{"formula": "GaPdMg₄", "sg": "C2/c", "xc": "r2SCAN", "ω_p [eV]": 4.90, "rms electron group velocity at E_F [×10⁵ m/s]": 7.35, "bulk resistivity × electron mean free path [×10⁻¹⁶ Ω m²]": 16.1, "minimum plasma energy ħω_p [eV]": 4.22, "Drude plasma energy (maximum over directions) [eV]": 5.27, "ρλ product along the best axis [×10⁻¹⁶ Ω m²]": 14.4}